Simulation summary

PBE0-D3(BJ)/SMD//B3LYP-D4 run on H3PO4-assisted hydrolysis of the Si–N bond in the silicon nitride cluster model SiH(OH)2-NHSiH3 in aqueous solution, microsolvated by 3 extra waters, 1 mol/L etchant, associative route (remark: this method missed its lab check; the change with temperature is unreliable; ωB97M-V's Si-N barriers are far below those from measured etch rates) finished: base-10 logarithm of the per-bond Eyring rate in s⁻¹ at 80 °C and an etchant concentration of 1 mol L⁻¹ = 4.8, base-10 logarithm of the per-bond Eyring rate in s⁻¹ at 160 °C and an etchant concentration of 1 mol L⁻¹ = 4.3
r2SCAN-D4/SMD//B3LYP-D4 run on Zr-O bond breaking by OH⁻(aq) in ZrO2 modeled as a ZrF3-OZr(OH)3 cluster, with 3 extra water molecules treated explicitly, 1 mol L⁻¹ etchant, via hydrolysis (remark: this method missed its lab check; the change with temperature is unreliable; the metal has fewer neighbors than in many solids, so may react far more easily than its film; the metal may hold too few waters; ωB97M-V's barriers on metals are below measured ones; forms with a further bridge, which can be much lower, were left out) finished: base-10 logarithm of the per-bond Eyring rate in s⁻¹ at 80 °C and an etchant concentration of 1 mol L⁻¹ = 4.1
PBE0-D3(BJ)/SMD//B3LYP-D4 run on the aqueous cleavage of the Sn-O bond of Sn(OH)3-OSn(OH)3 (a cluster model of SnO2) by water, no further explicit waters, etchant at 1 mol/L, hydrolysis (remark: this method missed its lab check; the change with temperature is unreliable; the metal has fewer neighbors than in many solids, so may react far more easily than its film; the metal may hold too few waters; ωB97M-V's barriers on metals are below measured ones; forms with a further bridge, which can be much lower, were left out) finished: per-bond log10 TST rate (rate in s⁻¹) in water alone at T = 80 °C = 7.8, per-bond log10 TST rate (rate in s⁻¹) in water alone at T = 160 °C = 8.4
PBE0-D3(BJ)/SMD//B3LYP-D4 run on the aqueous cleavage of the Si-O bond of Si(OH)3-OB(OH)2 (a cluster model of borosilicate glass) by water, 3 further explicit waters, in pure water, associative path (remark: this method missed its lab check; the change with temperature is unreliable) finished: per-bond log10 TST rate (rate in s⁻¹) in water alone at T = 80 °C = 0.6, per-bond log10 TST rate (rate in s⁻¹) in water alone at T = 160 °C = 1.0
LC-ωPBE-D3(BJ)/SMD//B3LYP-D4 run on the aqueous oxidation of the Si-Si bond of SiH2-SiH2 in the ring SiH2(SiH2)4 (a cluster model of amorphous silicon) by HO2⁻, 3 further explicit waters, etchant at 1 mol/L, multistep oxidation (remark: this method missed its lab check; the change with temperature is unreliable) finished: base-10 logarithm of the per-bond Eyring rate in s⁻¹ at 80 °C and an etchant concentration of 1 mol L⁻¹ = -0.3
ωB97M-V/C-PCM//B3LYP-D4 run on Si-O bond breaking by H2F3⁻(aq) in SiO2 modeled as a Si(OSiH3)(OH)2-OSiH3 cluster, microsolvated by 3 extra waters, 1 mol/L etchant, associative route (remark: this method missed its lab check; the change with temperature is unreliable) finished: base-10 logarithm of the per-bond Eyring rate in s⁻¹ at 80 °C and an etchant concentration of 1 mol L⁻¹ = 2.5
ωB97M-V/C-PCM//B3LYP-D4 run on aqueous reaction of HF with Zr(OH)3-NHZr(OH)3 (a model cluster for the oxidised surface of zirconium nitride) that breaks the Zr–N bond, 1 M etchant, 3 more waters treated explicitly, bond from the metal to the incoming group forms first (remark: this method missed its lab check; the change with temperature is unreliable; rough, as its top isn't a saddle; the metal has fewer neighbors than in many solids, so may react far more easily than its film; the metal may hold too few waters; ωB97M-V's barriers on metals are below measured ones; forms with a further bridge, which can be much lower, were left out) finished: base-10 logarithm of the per-bond Eyring rate in s⁻¹ at 80 °C and an etchant concentration of 1 mol L⁻¹ = 4.1
PBE0-D3(BJ)/SMD//B3LYP-D4 run on the aqueous oxidation of the Si-Si bond of Si(OH)3-SiH3 (a cluster model of silicon) by peracetic acid, 3 further explicit waters, etchant at 1 mol/L, multistep oxidation (remark: this method missed its lab check; the change with temperature is unreliable) finished: base-10 logarithm of the per-bond Eyring rate in s⁻¹ at 80 °C and an etchant concentration of 1 mol L⁻¹ = -1.0
r2SCAN-D4/SMD//B3LYP-D4 run on Si-O bond breaking by H2O, with assistance from H3PO4, in the water-solvated Si(OH)2F-OSi(OH)3 cluster model of SiO2, microsolvated by 3 extra waters, 1 mol/L etchant, associative route (remark: this method missed its lab check; the change with temperature is unreliable) finished: base-10 logarithm of the per-bond Eyring rate in s⁻¹ at 80 °C and an etchant concentration of 1 mol L⁻¹ = 4.8, base-10 logarithm of the per-bond Eyring rate in s⁻¹ at 160 °C and an etchant concentration of 1 mol L⁻¹ = 4.0
ωB97M-V/C-PCM//B3LYP-D4 run on wet-etch step in which aqueous F⁻ breaks the Sn-O bond of the SnO2 cluster model Sn(OH)2F-OSn(OH)3, 1 M etchant, 3 more waters treated explicitly, bond from the metal to the incoming group forms first (remark: this method missed its lab check; the change with temperature is unreliable; the metal has fewer neighbors than in many solids, so may react far more easily than its film; the metal may hold too few waters; ωB97M-V's barriers on metals are below measured ones; forms with a further bridge, which can be much lower, were left out) finished: base-10 logarithm of the per-bond Eyring rate in s⁻¹ at 80 °C and an etchant concentration of 1 mol L⁻¹ = 5.1
r2SCAN-D4/SMD//B3LYP-D4 run on aqueous-phase Ge–H bond breaking induced by HF2⁻ in the GeH(SiH3)(OH)–H cluster representing SiGe, microsolvated by 3 extra waters, 1 mol/L etchant, associative route (remark: this method missed its lab check; the change with temperature is unreliable; ωB97M-V's barriers for Ge and SiGe are far above those from measured etch rates) finished: base-10 logarithm of the per-bond Eyring rate in s⁻¹ at 80 °C and an etchant concentration of 1 mol L⁻¹ = -3.0
LC-ωPBE-D3(BJ)/SMD//B3LYP-D4 run on the aqueous cleavage of the In-Sb bond of InCl2(H2O)-SbH2 (a cluster model of InSb) by HBr, 3 further explicit waters, etchant at 1 mol/L, its parts already together, a path on which the metal first binds the new group (remark: this method missed its lab check; the change with temperature is unreliable; the metal has fewer neighbors than in many solids, so may react far more easily than its film; the metal may hold too few waters; ωB97M-V's barriers on metals are below measured ones) finished: log10 of the Eyring rate constant per bond (s⁻¹) at 80 °C and 1 M preassociated etchant = 3.1
ωB97M-V/C-PCM//B3LYP-D4 run on HF2⁻-induced Si–N bond scission at the SiF2-NH unit of the silicon nitride model ring SiF2NH(SiH2NH)2 in water, microsolvated by 3 extra waters, 1 mol/L etchant, associative route (remark: this method missed its lab check; the change with temperature is unreliable; ωB97M-V's Si-N barriers are far below those from measured etch rates) finished: base-10 logarithm of the per-bond Eyring rate in s⁻¹ at 80 °C and an etchant concentration of 1 mol L⁻¹ = 2.0
ωB97M-V/C-PCM//B3LYP-D4 run on Zn-O bond-breaking reaction between H2SO4 and Zn(OH)(H2O)2-OZn(OH)(H2O)2 in water (model cluster for oxides of In, Ga, Zn or Sn, including IGZO and ITO), microsolvated by 3 additional H2O, c(preassociated etchant) = 1 mol/L, entering ligand first adds to the metal center (remark: this method missed its lab check; the change with temperature is unreliable; the metal has fewer neighbors than in many solids, so may react far more easily than its film; the metal may hold too few waters; ωB97M-V's barriers on metals are below measured ones; forms with a further bridge, which can be much lower, were left out) finished: log10 of the Eyring rate constant per bond (s⁻¹) at 80 °C and 1 M preassociated etchant = 7.4, log10 of the Eyring rate constant per bond (s⁻¹) at 160 °C and 1 M preassociated etchant = 8.3
ωB97M-V/C-PCM//B3LYP-D4 run on wet-etch step in which aqueous F⁻ breaks the Si-O bond of the SiO2 cluster model Si(OH)3-OSiH3, microsolvated by 2 extra waters, 1 mol/L etchant, associative route (remark: this method missed its lab check; the change with temperature is unreliable) finished: base-10 logarithm of the per-bond Eyring rate in s⁻¹ at 80 °C and an etchant concentration of 1 mol L⁻¹ = 5.4
ωB97M-V/C-PCM//B3LYP-D4 run on Si-Si bond cleavage in Si(SiH3)2(OH)-SiH3 (a cluster model of silicon) by H3PO4 in aqueous solution, 3 extra explicit H2O, [etchant] = 1 M, direct route, no adduct (remark: this method missed its lab check; the change with temperature is unreliable) finished: base-10 logarithm of the per-bond Eyring rate in s⁻¹ at 80 °C and an etchant concentration of 1 mol L⁻¹ = -7.8, base-10 logarithm of the per-bond Eyring rate in s⁻¹ at 160 °C and an etchant concentration of 1 mol L⁻¹ = -6.1